Computed values

Formula, Case, Theory, Remark, Result
α-cristobalite SiO₂(101) surface with 4.9 single silanol groups per nm², "C atom (in C5H5MgO3; bonded to H, O and 2 C; one of 2 alike) of the adsorbed product of the step O-Mg(C5H5)* + O3 → O-Mg(C5H5O3)* (earlier: MgCp2 binds at O-H and loses Cp as CpH), surface coverage 0.61 nm⁻²", HSE06 ΔSCF on r2SCAN+rVV10 geometries, not checked against measurements; the product may have lower forms, "core-level C 1s binding-energy shift (relative to C bonded to H, 2 C and Mg in gaseous MgCp2) 1.48 eV"
non-crystalline HfO₂ carrying 6.7 OH per nm² of surface, "C atom (bonded to 3 H and N; one of 6 alike) of intact adsorbed Al(NMe2)3, surface coverage 0.84 nm⁻²", PBEsol ΔSCF on r2SCAN+rVV10 geometries, "not checked against measurements; one small patch, and a learned potential made the glass; at best metastable, as a reacted form is lower", core-level C 1s binding-energy shift (relative to C bonded to 3 H and N in gaseous Al(NMe2)3) -1.15 eV
AlN(0001) slab with three F adatoms per four first-layer Al atoms, "C atom (bonded to 3 H, and to Al of the surface) of intact adsorbed InMe3, surface coverage 1.00 nm⁻²", PBEsol ΔSCF on r2SCAN+rVV10 geometries, "not checked against measurements; the slab has an unscreened polarization field; partly dissociated, with a bond stretched by over 18%; at best metastable, as a reacted form is lower; a bond of the surface opens", core-level C 1s binding-energy shift (relative to C bonded to 3 H and In in gaseous InMe3) -0.01 eV
Ru(0001)-(2×2) with 0.25 ML of O in hcp sites, "C atom (bonded to O and 2 C; one of 2 alike) of intact adsorbed acetylacetone (enol), surface coverage 0.99 nm⁻²", r2SCAN ΔSCF on r2SCAN+rVV10 geometries, not checked against measurements, "core-level C 1s binding-energy shift (relative to C bonded to O and 2 C in gaseous Hacac, C-O 1.25 Å, C-C 1.43 to 1.50 Å, after adding the adsorbate-free surface's work function) -1.79 eV; initial-state part of the C 1s shift (relative to C bonded to O and 2 C in gaseous Hacac, C-O 1.25 Å, C-C 1.43 to 1.50 Å, after adding the adsorbate-free surface's work function) 1.55 eV; final-state (screening) part of the C 1s shift (relative to C bonded to O and 2 C in gaseous Hacac, C-O 1.25 Å, C-C 1.43 to 1.50 Å, after adding the adsorbate-free surface's work function) -3.34 eV"
bare Ta(110) surface, "C atom (bonded to 3 H and C) of intact adsorbed EtOH, surface coverage 0.81 nm⁻²", PBEsol ΔSCF on r2SCAN+rVV10 geometries, "not checked against measurements; at best metastable, as a reacted form is lower", "core-level C 1s binding-energy shift (relative to C bonded to 3 H and C in gaseous EtOH, after adding the adsorbate-free surface's work function) -0.41 eV"
"clean In₂O₃(111) (bixbyite, space group Ia-3)", "C atom (in C3H9Si; bonded to 3 H and Si; C-Si 1.88 Å) of the adsorbed product of the step SiMe3(NMe2) → SiMe3* + NMe2*, surface coverage 0.56 nm⁻²", HSE06 ΔSCF on r2SCAN+rVV10 geometries, not checked against measurements; the product may have lower forms, core-level C 1s binding-energy shift (relative to C bonded to 3 H and Si in gaseous SiMe3(NMe2)) -0.10 eV
bare β-Ga₂O₃ (010) surface, "C atom (bonded to 3 H and C; one of 2 alike) of intact adsorbed iPrOH, surface coverage 0.73 nm⁻²", HSE06 ΔSCF on r2SCAN+rVV10 geometries, "not checked against measurements; the surface is metastable, as it has a lower form", "core-level C 1s binding-energy shift (relative to C bonded to 3 H and C in gaseous iPrOH, a mean over 2 such atoms) 0.11 eV"
bare Cu(111) surface, "C atom (bonded to 2 H, N and C) of intact adsorbed (3-aminopropyl)triethoxysilane, surface coverage 0.67 nm⁻²", r2SCAN ΔSCF on r2SCAN+rVV10 geometries, not checked against measurements, "core-level C 1s binding-energy shift (relative to C bonded to 2 H, N and C in gaseous APTES, after adding the adsorbate-free surface's work function) -0.26 eV; initial-state part of the C 1s shift (relative to C bonded to 2 H, N and C in gaseous APTES, after adding the adsorbate-free surface's work function) 1.79 eV; final-state (screening) part of the C 1s shift (relative to C bonded to 2 H, N and C in gaseous APTES, after adding the adsorbate-free surface's work function) -2.05 eV"